{"formula": "CuAu2", "sg": "I4/mmm", "xc": "phonons alone in PBEsol, at 300 K", "mean free path of electrons at 300 K [nm]": 29.7}
{"formula": "KNb2O5", "sg": "I41/amd", "xc": "r2SCAN, from the optical spectrum", "plasma energy of the free electrons [eV]": 3.11}